Computed values

DFT-PBEsol gives cubic B4As3P (P-43m, no. 215) an empirical-model Hv of 20.45 GPa, a polycrystalline longitudinal sound velocity of 8.319 km s⁻¹, a vt (polycrystal) of 5.342 km s⁻¹ and a Debye temperature (elastic) of 741.3 K.